{"compound": "SrNi5Si2", "space_group": "Immm", "method": "r²SCAN", "reflectance at 450 nm [%]": 51, "reflectance at 550 nm [%]": 59, "reflectance at 633 nm [%]": 62, "reflectance at 650 nm [%]": 63}
{"compound": "ordered Nb2W2.5Mo0.5", "space_group": "P4/mmm, #123", "method": "r²SCAN", "reflectance at 450 nm [%]": 54, "reflectance at 550 nm [%]": 56, "reflectance at 633 nm [%]": 59, "reflectance at 650 nm [%]": 60}
{"compound": "Sr2Bi3", "space_group": "Immm, #71", "method": "r²SCAN+rVV10", "reflectance at 450 nm [%]": 52, "reflectance at 550 nm [%]": 54, "reflectance at 633 nm [%]": 52, "reflectance at 650 nm [%]": 50}
{"compound": "HfZrFeRh", "space_group": "F-43m, #216", "method": "r²SCAN", "reflectance at 450 nm [%]": 50, "reflectance at 550 nm [%]": 52, "reflectance at 633 nm [%]": 49, "reflectance at 650 nm [%]": 49}
{"compound": "ordered Ba0.5Sr0.5Sn3", "space_group": "R-3m, #166", "method": "r²SCAN", "reflectance at 450 nm [%]": 68, "reflectance at 550 nm [%]": 66, "reflectance at 633 nm [%]": 66, "reflectance at 650 nm [%]": 66}
{"compound": "RhIr2", "space_group": "P4/mmm, #123", "method": "r²SCAN", "reflectance at 450 nm [%]": 77, "reflectance at 550 nm [%]": 77, "reflectance at 633 nm [%]": 77, "reflectance at 650 nm [%]": 77}
{"compound": "Ba4Bi3", "space_group": "I-43d", "method": "r²SCAN+rVV10", "reflectance at 450 nm [%]": 32, "reflectance at 550 nm [%]": 34, "reflectance at 633 nm [%]": 38, "reflectance at 650 nm [%]": 36}
{"compound": "La2Au7Al3", "space_group": "P2/m, #10", "method": "r²SCAN", "reflectance at 450 nm [%]": 42, "reflectance at 550 nm [%]": 56, "reflectance at 633 nm [%]": 60, "reflectance at 650 nm [%]": 61}